Computed values

Compound  System  Method  Remark  Result
α-cristobalite SiO2(101) surface with 4.9 single silanol groups/nm²  reaction Sn-O-H* + Sn(NMe2)4 → Sn-O-Sn(NMe2)3* + HNMe2 (next cycle's ligand exchange; following O-H* + SnCl4 → O-SnCl3* + HCl and then O-SnCl3* + H2O → O-SnCl2(OH)* + HCl and then O-SnCl2(OH)* + H2O → O-SnCl(OH)2* + HCl and then O-SnCl(OH)2* + H2O → O-Sn(OH)3* + HCl; the grafted Sn is bonded to one O and one OH of the surface), 1.63 nm² cell  HSE06-D3(BJ)//r2SCAN+rVV10  the starting surface has a lower form  computed thin-slab band gap including surface states before the reaction 6.18 eV; highest occupied level of the slab relative to the vacuum level before the reaction -8.82 eV; pre-reaction slab LUMO (vs. vacuum) -2.64 eV; computed gap between the highest occupied and lowest unoccupied levels of the thin slab at the transition state (surface states included) 3.92 eV; computed thin-slab band gap with surface states for the product surface after any gaseous product has desorbed 3.81 eV; E_HOMO (slab, vs. vacuum, after reaction, any gas product removed) -5.37 eV
otherwise H-covered Si(110)  reaction GeCl3* + H* → GeCl2* + HCl(g) (elimination from an adsorbed fragment; the group's Cl leaves with the other site's H) at two bonded surface atoms (Si-GeCl3 and Si-H), 1.25 nm² cell  r2SCAN+rVV10  its k-points omit Γ, so the gap may be too wide; the saddle may be that of another motion  computed gap between the highest occupied and lowest unoccupied levels of the thin slab at the transition state (surface states included) 0.98 eV
fluorinated wurtzite ZnO(10-10), with 11.9 F per nm²  etch step *ZnF + HF(g) → *ZnF-F + H (on 1 O), where F is shared with Zn and Zn (HF splitting its H-F bond), at a site with one Zn that starts bonded to O at 1.88, O at 1.93, O at 1.99 and F at 2.05 Å, 1.34 nm² cell  HSE06-D3(BJ)//r2SCAN+rVV10  the surface is metastable, as it has a lower form  computed band gap of the thin slab before the reaction step, including surface states 3.03 eV; highest occupied level of the slab relative to the vacuum level before reaction -8.91 eV; E_LUMO (slab, before reaction, vs. vacuum) -5.89 eV; computed post-reaction thin-slab bandgap (products adsorbed, surface states included) 2.97 eV
amorphous Si3N4 with 4.3 NH2 and 4.3 NH per nm²  etch step (*N)2Si(OH)2 + H2O(g) → (*N)Si(OH)3 + *NH (H2O breaking the Si-N back bond; once the site has reacted with 1 H2O), at the Si that starts bonded to O at 1.65, O at 1.66, N at 1.74 and N at 1.74 Å, whose 1.74 Å bond breaks, 1.16 nm² cell  HSE06-D3(BJ)//r2SCAN+rVV10  its edge-sharing tetrahedra may be unusually reactive; one patch of a glass that a learned potential made; one site of one small amorphous model; the surface is metastable, as it has a lower form  computed post-reaction thin-slab bandgap (products adsorbed, surface states included) 4.56 eV
(111)-oriented germanium in which every top surface atom carries one H atom  etch step (*Ge)SiH2(OH) → *GeH + SiH(OH)(g) (SiH(OH) leaving), 1.25 nm² cell  HSE06-D3(BJ)//r2SCAN+rVV10  its k-points omit Γ, so the gap may be too wide  computed band gap of the thin slab before the reaction step, including surface states 1.82 eV; highest occupied level of the slab relative to the vacuum level before reaction -5.02 eV; E_LUMO (slab, before reaction, vs. vacuum) -3.21 eV; computed E_LUMO − E_HOMO of the reacted thin slab (surface states counted, any gas product removed) 1.82 eV; vacuum-aligned highest occupied level of the product slab, free of gaseous products -4.87 eV; vacuum-aligned lowest unoccupied level of the product slab, free of gaseous products -3.06 eV
α-Al2O3(0001) bearing 15.3 bridging OH per nm² (hydroxylated)  reaction O-H* + Ta(NtBu)(NMe2)3 → O-Ta(NtBu)(NMe2)2* + HNMe2 (first ligand exchange), 1.37 nm² cell  HSE06-D3(BJ)//r2SCAN+rVV10  other bonds change too  computed thin-slab band gap with surface states for the product surface after any gaseous product has desorbed 4.82 eV; E_HOMO (slab, vs. vacuum, after reaction, any gas product removed) -5.64 eV; lowest unoccupied energy level of the product slab with respect to vacuum, without any gaseous by-product -0.82 eV
(2×1) Si0.5Ge0.5(100) with one hydrogen atom chemisorbed on each atom of the surface dimers  etch step H(g) → H (on the site's neighbour Si), with the surface's Ge-Si parted (the first reaction of H• near the Si-Si back bond of (*GeH)(*Si)2SiH), near the site: one Si that starts bonded to Si at 2.35, Ge at 2.38, Ge at 2.40 and Ge at 2.41 Å, 1.22 nm² cell  HSE06-D3(BJ)//r2SCAN+rVV10  its k-points omit Γ, so the gap may be too wide; one random arrangement of the alloy  computed band gap of the thin slab before the reaction step, including surface states 2.07 eV; highest occupied level of the slab relative to the vacuum level before reaction -5.27 eV; E_LUMO (slab, before reaction, vs. vacuum) -3.20 eV; computed post-reaction thin-slab bandgap (products adsorbed, surface states included) 0.81 eV
amorphous Si2N2O with 1.7 × 10¹⁴ NH2/cm², 3.4 × 10¹⁴ OH/cm² and 3.4 × 10¹⁴ NH/cm²  etch step (*O)Si(OH)3 + H2O(g) → *OH + Si(OH)4(g) (H2O breaking the last Si-O back bond; once the site has reacted with 2 H2O), at the Si that starts bonded to O at 1.62, O at 1.63, O at 1.63 and O at 1.68 Å, whose 1.68 Å bond breaks, 1.18 nm² cell  HSE06-D3(BJ)//r2SCAN+rVV10  one patch of a glass that a learned potential made; one site of one small amorphous model; the surface is metastable, as it has a lower form  computed band gap of the thin slab before the reaction step, including surface states 5.09 eV; highest occupied level of the slab relative to the vacuum level before reaction -6.14 eV; E_LUMO (slab, before reaction, vs. vacuum) -1.05 eV; computed gap between the highest occupied and lowest unoccupied levels of the thin slab at the TS, including surface states 4.96 eV
monolayer MoS2, with one top S in 16 missing  etch step O2(g) → O (on 1 Mo and 1 S) + O (on 3 Mo) (O2 breaking its O-O bond), 1.40 nm² cell  HSE06-D3(BJ)//r2SCAN+rVV10  its k-points omit Γ, so the gap may be too wide  computed band gap of the thin slab before the reaction step, including surface states 1.68 eV; highest occupied level of the slab relative to the vacuum level before reaction -6.28 eV; E_LUMO (slab, before reaction, vs. vacuum) -4.60 eV; computed gap between the highest occupied and lowest unoccupied levels of the thin slab at the TS, including surface states 1.53 eV; computed post-reaction thin-slab bandgap (products adsorbed, surface states included) 2.15 eV
bare GaAs(110)  etch step *GaF + F2(g) → *GaF-F + F (on 1 As), where F is shared with Ga (F2 splitting its F-F bond; once the site has reacted with 1 F2), 1.35 nm² cell  HSE06-D3(BJ)//r2SCAN+rVV10  its k-points omit Γ, so the gap may be too wide; the molecule first splits at other atoms; the saddle covers only a later part of the step  computed gap between the highest occupied and lowest unoccupied levels of the thin slab at the TS, including surface states 2.02 eV
H/GaP(001)-(2×2)  reaction GaCl3(g) + H* → GaCl2* + HCl(g) (exchange with a surface group; the molecule's Cl atom bonds to the surface group's H atom, and the rest of the molecule stays on the surface) at a surface P atom, one H on each dimer, 1.18 nm² cell  HSE06-D3(BJ)//r2SCAN+rVV10  its k-points omit Γ, so the gap may be too wide  computed thin-slab band gap including surface states before the reaction 2.46 eV; highest occupied level of the slab relative to the vacuum level before the reaction -5.36 eV; pre-reaction slab LUMO (vs. vacuum) -2.90 eV; computed thin-slab band gap with surface states for the product surface after any gaseous product has desorbed 2.42 eV; E_HOMO (slab, vs. vacuum, after reaction, any gas product removed) -5.75 eV; lowest unoccupied energy level of the product slab with respect to vacuum, without any gaseous by-product -3.33 eV
diamond(100)-(2×1), with one H on each dimer atom  etch step (*C)2(*CH)CH + HF(g) → (*C)2(*CH)CF + H2(g) (HF replacing H), 1.01 nm² cell  HSE06-D3(BJ)//r2SCAN+rVV10  its k-points omit Γ, so the gap may be too wide  computed band gap of the thin slab before the reaction step, including surface states 4.62 eV; highest occupied level of the slab relative to the vacuum level before reaction -5.11 eV; E_LUMO (slab, before reaction, vs. vacuum) -0.49 eV; computed gap between the highest occupied and lowest unoccupied levels of the thin slab at the TS, including surface states 2.90 eV; computed E_LUMO − E_HOMO of the reacted thin slab (surface states counted, any gas product removed) 4.62 eV; vacuum-aligned highest occupied level of the product slab, free of gaseous products -5.44 eV
hydrogen-covered (11-20) surface of 4H-SiC  neutral As atom on Si's site, 1.07 nm² cell  HSE06-D3(BJ)//r2SCAN+rVV10  its electronic state is in doubt; its k-points omit Γ, so the gap may be too wide  computed band gap of the slab model including surface states for As located in the second atomic layer 0.22 eV; HOMO energy of the slab with As in the second atomic layer vs. vacuum -1.88 eV; LUS of the slab with As in the second atomic layer vs. E_vac -1.66 eV; computed gap of the thin slab with its surface states (with As in the third atomic layer) 0.24 eV; highest occupied level of the slab (with As in the third atomic layer, relative to vacuum) -2.08 eV; lowest unoccupied level of the slab (with As in the third atomic layer, relative to vacuum) -1.84 eV
Al0.5Ga0.5N(0001) that is otherwise H-covered  reaction CH3* + H* → CH4(g) (recombinative desorption) at two neighbouring top atoms (Ga-CH3 and Ga-H), H on three top atoms in four, 1.02 nm² cell  HSE06-D3(BJ)//r2SCAN+rVV10  its k-points omit Γ, so the gap may be too wide; one random arrangement of the alloy  computed thin-slab band gap including surface states before the reaction 4.48 eV; highest occupied level of the slab relative to the vacuum level before the reaction -8.05 eV; pre-reaction slab LUMO (vs. vacuum) -3.57 eV; computed gap between the highest occupied and lowest unoccupied levels of the thin slab at the transition state (surface states included) 2.15 eV; computed thin-slab band gap with surface states for the product surface after any gaseous product has desorbed 1.98 eV; E_HOMO (slab, vs. vacuum, after reaction, any gas product removed) -5.88 eV
amorphous-phase InGaZnO4 with a clean, unfunctionalized surface  etch step Cl2(g) → Cl (on 1 O) + Cl (on 1 Zn) (Cl2 breaking its Cl-Cl bond), 1.16 nm² cell  HSE06-D3(BJ)//r2SCAN+rVV10  one patch of a glass that a learned potential made; the molecule's bond ends only stretched, and its full parting wasn't followed  computed post-reaction thin-slab bandgap (products adsorbed, surface states included) 3.05 eV
beta-Ga2O3(010) bearing 5.8 terminal OH/nm² and 5.8 bridging OH/nm²  etch step *Ga + *OH + HBr(g) → *Ga-Br + H2O(g) (HBr turning OH into H2O), 1.37 nm² cell  HSE06-D3(BJ)//r2SCAN+rVV10  -  computed band gap of the thin slab before the reaction step, including surface states 4.62 eV; highest occupied level of the slab relative to the vacuum level before reaction -7.80 eV; E_LUMO (slab, before reaction, vs. vacuum) -3.18 eV; computed E_LUMO − E_HOMO of the reacted thin slab (surface states counted, any gas product removed) 3.69 eV; vacuum-aligned highest occupied level of the product slab, free of gaseous products -7.31 eV; vacuum-aligned lowest unoccupied level of the product slab, free of gaseous products -3.62 eV
aminated monoclinic HfO2(001), with 3.8 bridging NH2 and 3.8 bridging OH per nm²  reaction N-H* + SiH3(NiPr2) → N-SiH3* + HNiPr2 (first ligand exchange), 1.06 nm² cell  HSE06-D3(BJ)//r2SCAN+rVV10  -  computed thin-slab band gap including surface states before the reaction 5.33 eV; highest occupied level of the slab relative to the vacuum level before the reaction -6.71 eV; pre-reaction slab LUMO (vs. vacuum) -1.38 eV; computed gap between the highest occupied and lowest unoccupied levels of the thin slab at the transition state (surface states included) 4.34 eV; computed thin-slab band gap with surface states for the product surface after any gaseous product has desorbed 4.59 eV; E_HOMO (slab, vs. vacuum, after reaction, any gas product removed) -6.53 eV
(NH2 + H)/AlN(10-10) at a coverage of one NH2 on each surface Al and one H on each surface N  reaction N-H* + ZrCl4 → N-ZrCl3* + HCl (first ligand exchange), 0.93 nm² cell  r2SCAN+rVV10  -  computed thin-slab band gap including surface states before the reaction 4.14 eV
bare (111)-oriented bixbyite In2O3 surface  etch step *InCl2 + HCl(g) → *InCl2-Cl + H (on 1 O) (HCl splitting its H-Cl bond; once the site has reacted with 2 HCl), 1.78 nm² cell  HSE06-D3(BJ)//r2SCAN+rVV10  the reference surface relaxed to a lower form  computed band gap of the thin slab before the reaction step, including surface states 2.25 eV; highest occupied level of the slab relative to the vacuum level before reaction -7.35 eV; E_LUMO (slab, before reaction, vs. vacuum) -5.09 eV; computed gap between the highest occupied and lowest unoccupied levels of the thin slab at the TS, including surface states 1.77 eV
bare InP(110)  reaction SbH3(g) → SbH2* + H* (dissociative adsorption; SbH2 goes to the In atom and H to the P atom) at two bonded surface atoms (bare In and bare P), 1.47 nm² cell  HSE06-D3(BJ)//r2SCAN+rVV10  its k-points omit Γ, so the gap may be too wide  computed thin-slab band gap including surface states before the reaction 2.37 eV; highest occupied level of the slab relative to the vacuum level before the reaction -5.83 eV; pre-reaction slab LUMO (vs. vacuum) -3.46 eV; computed gap between the highest occupied and lowest unoccupied levels of the thin slab at the transition state (surface states included) 2.35 eV; computed electronic gap of the thin slab model with its surface states after reaction and before any product desorbs 2.41 eV